Calculated properties

Within DFT-r2SCAN, AlO(OH) (space group Cmc21) is found to have a calculated Eg of 6.14 eV. Ga5Al(BO3)6 (space group P-1, #2) was studied in G0W0@r²SCAN, before the exciton, where its calculated G0W0 band gap without excitonic effects equals 7.58 eV. Cs3TiF7 (space group P4/mbm, #127) was studied in DFT-r2SCAN, where its ρ equals 4.31 g cm⁻³, its E_compound − E_competing phases equals -4 meV/atom and its crystal binding energy relative to isolated atoms equals 4.60 eV/atom. Within DFT-r2SCAN, AcNi2Sn2 (space group I4/mmm, #139) is found to have an average volume per atom of 21.9 Å3/atom. Th3Si4I2 (space group P-3m1) was studied in r²SCAN+rVV10, where its formation energy equals -0.90 eV/atom. Cr3VO6 (space group R3) was studied in DFT-PBE, where its formation energy equals -2.03 eV/atom. Rb2Ag(CN)2 (space group P-1, #2) was studied in DFT-HSE06, where its calculated Eg equals 3.15 eV. Within r²SCAN+U, NiF3 (space group C2/c, #15) is found to have a ρ of 4.51 g cm⁻³ and an E_compound − E_competing phases of 17 meV/atom. Within DFT-HSE06, Hg2SiO4 (space group I-42d, #122) is found to have a calculated Eg of 4.12 eV. HfTa3O6 (space group R-3, #148) was studied in DFT-r2SCAN, where its bulk modulus B0 equals 158 GPa. Within r²SCAN+rVV10, CsBiTe2 (space group P-3m1, #164) is found to have a bulk modulus B0 of 29 GPa. Within DFT-r2SCAN, Ne2LuInF6 (space group Fm-3m) is found to have a magnetization M of 0.00 μ_B/atom. Within r²SCAN+rVV10, K5CuSb2 (space group R-3m) is found to have a ρ of 2.99 g cm⁻³, an E_compound − E_competing phases of 4 meV/atom and a crystal binding energy relative to isolated atoms of 2.27 eV/atom. KAlICl3 (space group Pnma, #62) was studied in DFT-r2SCAN, where its formation energy equals -1.80 eV/atom. Within DD-r²SCANH, Si9O16(OH)4 (space group C2, #5) is found to have a bandgap difference (lowest direct − fundamental, DD-r2SCANH) of 0.05 eV. Within DFT-r2SCAN, LiLaSnP2 (space group I-4m2) is found to have an average volume per atom of 21.6 Å3/atom. Ti8Ir3B6 (space group Cmmm) was studied in DFT-r2SCAN, where its average volume per atom equals 11.7 Å3/atom. Within DFT-r2SCAN, TaNiB2 (space group Pnma) is found to have a Ni d-band mismatch vs. Pd (occupied states) of 0.40 eV. VFeCoBe (space group F-43m, #216) was studied in DFT-r2SCAN, where its ρ equals 7.23 g cm⁻³, its E_compound − E_competing phases equals 41 meV/atom and its crystal binding energy relative to isolated atoms equals 4.65 eV/atom. Within r²SCAN+rVV10, ordered Hf0.5Zr0.5Br2 (space group Pmn2_1, #31) is found to have a ρ of 6.38 g cm⁻³, an E_compound − E_competing phases of 30 meV/atom and a crystal binding energy relative to isolated atoms of 4.51 eV/atom. Si (space group Ibam) was studied in DFT-PBE, where its formation energy equals 0.20 eV/atom. Sr2CrRuO6 (space group R-3, #148) was studied in r²SCAN+U+rVV10, where its average volume per atom equals 11.7 Å3/atom. Within r²SCAN+U, Ag3NiCl8 (space group P-3, #147) is found to have a calculated Eg of 0.45 eV. LaMn12B6 (space group R-3m, #166) (double counting: fixed, kelvin: 600) was studied in PBEsol+DMFT at 600 K with a fixed double counting, paramagnetic, where its band gap of the paramagnetic state from DMFT equals 0.0 eV, its m*/m_band (DMFT) equals 1.8, its DMFT-calculated electronic heat capacity coefficient per f.u. equals 94.2 mJ/(mol K²), its largest long-lived local moment of the paramagnet along a single axis from dynamical mean-field theory equals 0.8 Bohr magnetons and its max. local √⟨m_z²⟩ (DMFT) equals 2.15 Bohr magnetons.